ZrHfY2N2O4 (C2), on the lattice of La2HfZrN2O4 by GGA-PBEsol => wavenumber of the lowest-lying optical phonon at the Brillouin zone centre (negative if imaginary) 53.38 cm^-1, one-third of the trace of the high-frequency dielectric tensor 6.130, polarization-averaged long-wavelength refractive index 2.476
In4NAs3 (P3m1), at 4.5 GPa by GFN1-xTB (tight binding) => wavenumber of the lowest-lying optical phonon at the Brillouin zone centre (negative if imaginary) -36.06 cm^-1
SnCdF6 (P312), on the lattice of MgSnF6 by r²SCAN => wavenumber of the lowest-lying optical phonon at the Brillouin zone centre (negative if imaginary) 43.86 cm^-1, one-third of the trace of the high-frequency dielectric tensor 2.388, polarization-averaged long-wavelength refractive index 1.545, refractive index difference ne − no 0.005
GaB2 (P6/mmm) by r²SCAN => wavenumber of the lowest-lying optical phonon at the Brillouin zone centre (negative if imaginary) 82.64 cm^-1
GaCu2Zr (Fm-3m) by HSE06 => wavenumber of the lowest-lying optical phonon at the Brillouin zone centre (negative if imaginary) 142.5 cm^-1
Y2ScInN4 (Cmmm), -3% uniaxial strain along [010] by r²SCAN (remark: doubtful: two programs disagree under PBEsol) => wavenumber of the lowest-lying optical phonon at the Brillouin zone centre (negative if imaginary) 79.50 cm^-1
Al4GeHfO10 (Amm2), at 10 GPa by r²SCAN => wavenumber of the lowest-lying optical phonon at the Brillouin zone centre (negative if imaginary) 127.8 cm^-1
InMg3N3 (P4/mmm) by HISS => wavenumber of the lowest-lying optical phonon at the Brillouin zone centre (negative if imaginary) 106.0 cm^-1
α-GaAgO2 (R-3m), +4.5% shear strain between [11-20] and [0001] by PET-OMAD-S+D3(BJ) (machine-learned potential) => wavenumber of the lowest-lying optical phonon at the Brillouin zone centre (negative if imaginary) 73.95 cm^-1
MoTiCN (I-4m2) by PET-MAD-S 1.6 (machine-learned potential) => wavenumber of the lowest-lying optical phonon at the Brillouin zone centre (negative if imaginary) -191.9 cm^-1
InBNP (P3m1), at 10 GPa by r²SCAN => wavenumber of the lowest-lying optical phonon at the Brillouin zone centre (negative if imaginary) 129.4 cm^-1
TiCuAl6 (Fm-3m) by PET-OMAD-S (machine-learned potential) => wavenumber of the lowest-lying optical phonon at the Brillouin zone centre (negative if imaginary) 32.03 cm^-1
MgLi2Br4 (Cmmm), +0.75% shear strain between [100] and [001] by HSE06 => wavenumber of the lowest-lying optical phonon at the Brillouin zone centre (negative if imaginary) 60.46 cm^-1
MgPb2Zn2S5 (R3m) by GGA-PBEsol => wavenumber of the lowest-lying optical phonon at the Brillouin zone centre (negative if imaginary) 35.84 cm^-1
AuGaIn2O6 (P-1) by GGA-PBEsol => wavenumber of the lowest-lying optical phonon at the Brillouin zone centre (negative if imaginary) 94.32 cm^-1, one-third of the trace of the high-frequency dielectric tensor 6.087, polarization-averaged long-wavelength refractive index 2.467
AlSr2AsO6 (Fm-3m), +2% uniaxial strain along [111] by r²SCAN => wavenumber of the lowest-lying optical phonon at the Brillouin zone centre (negative if imaginary) 115.7 cm^-1, one-third of the trace of the high-frequency dielectric tensor 3.819, polarization-averaged long-wavelength refractive index 1.954, refractive index difference ne − no 0.007
AlLi8 (I4/mmm) by SevenNet-l3i5 (machine-learned potential) (remark: doubtful: it relaxed to a cell whose proportions differ from the given one's by over 8%) => wavenumber of the lowest-lying optical phonon at the Brillouin zone centre (negative if imaginary) 155.6 cm^-1
AlAs (P42/mnm), -3.6% uniaxial strain along [110] by r²SCAN => wavenumber of the lowest-lying optical phonon at the Brillouin zone centre (negative if imaginary) 17.96 cm^-1, average lattice thermal conductivity at 300 K 30.57 W/(m K), in-plane (⊥ c) lattice thermal conductivity at 300 K 25.48 W/(m K), c-axis lattice thermal conductivity at 300 K 40.75 W/(m K), κl,avg (300 K, no isotope scattering) 30.57 W/(m K) [measured: unstrained AlAs (F-43m): thermal conductivity = 84 W/(m K) (bulk, approximate value), thermal conductivity = 0.91 W/(cm K), or 91 W/(m K); unstrained AlAs (sphalerite, F-43m): thermal conductivity = 84 W/(m K) (300 K)]
GaIr3La2 (R-3m) by PET-OMat-S (machine-learned potential) => wavenumber of the lowest-lying optical phonon at the Brillouin zone centre (negative if imaginary) 58.95 cm^-1
GaPtZr (P63/mmc), +1.5% uniaxial strain along [11-20] by GGA-PBEsol => wavenumber of the lowest-lying optical phonon at the Brillouin zone centre (negative if imaginary) 65.62 cm^-1
Pb2Hg2AsP2Sb (C2) by PET-MAD-S 1.6 (machine-learned potential) => wavenumber of the lowest-lying optical phonon at the Brillouin zone centre (negative if imaginary) 26.37 cm^-1
PtRuO4 (Cmmm), +1.2% biaxial strain in the (001) plane by HISS (remark: doubtful: the run may have ended in a false, metastable or unconverged electronic or spin state) => wavenumber of the lowest-lying optical phonon at the Brillouin zone centre (negative if imaginary) -940.7 cm^-1
GaAl2PAs2 (I-4m2) by GGA-PBEsol => wavenumber of the lowest-lying optical phonon at the Brillouin zone centre (negative if imaginary) 77.61 cm^-1, one-third of the trace of the high-frequency dielectric tensor 10.19, average lattice thermal conductivity at 300 K 28.16 W/(m K), in-plane (⊥ c) lattice thermal conductivity at 300 K 32.17 W/(m K), κl,avg (300 K, no isotope scattering) 28.55 W/(m K), polarization-averaged long-wavelength refractive index 3.193
Co7Ge (Fm-3m) by r²SCAN => wavenumber of the lowest-lying optical phonon at the Brillouin zone centre (negative if imaginary) 123.9 cm^-1
CuIn2Pt3 (P-3m1) by GGA-PBEsol => wavenumber of the lowest-lying optical phonon at the Brillouin zone centre (negative if imaginary) 47.23 cm^-1, phonon-limited basal-plane resistivity at 300 K 24.92 μΩ cm, c-axis resistivity due to electron-phonon scattering at 300 K 19.47 μΩ cm, λ 0.698, electronic mean free path at T = 300 K 6.380 nm
CsAgHfF6 (P312) by PET-MAD-S 1.6 (machine-learned potential) => wavenumber of the lowest-lying optical phonon at the Brillouin zone centre (negative if imaginary) 31.21 cm^-1
AgY2Cd (P4/mmm), +2.4% biaxial strain in the (001) plane, other dimensions held by GGA-PBEsol (remark: doubtful: differences from other cells or methods may come from unequal k-meshes, smearings or other settings) => wavenumber of the lowest-lying optical phonon at the Brillouin zone centre (negative if imaginary) 71.09 cm^-1
RhCr2 (Fd-3m) by HISS => wavenumber of the lowest-lying optical phonon at the Brillouin zone centre (negative if imaginary) -356.2 cm^-1
AlCa3N3 (P4/mmm), +2% uniaxial strain along [001] by HSE06 => wavenumber of the lowest-lying optical phonon at the Brillouin zone centre (negative if imaginary) 112.8 cm^-1
GeSiCSn (Cc), at 10 GPa by PET-MAD-S 1.6+D3(BJ) (machine-learned potential) => wavenumber of the lowest-lying optical phonon at the Brillouin zone centre (negative if imaginary) 103.9 cm^-1
In5P3AsSb (Cm), +2.25% biaxial strain in the (001) plane by PET-MAD-S 1.6 (machine-learned potential) => wavenumber of the lowest-lying optical phonon at the Brillouin zone centre (negative if imaginary) 45.77 cm^-1
Sn2Zn2As3Sb (C2), -0.8% biaxial strain in the (001) plane by SG4 => wavenumber of the lowest-lying optical phonon at the Brillouin zone centre (negative if imaginary) 47.04 cm^-1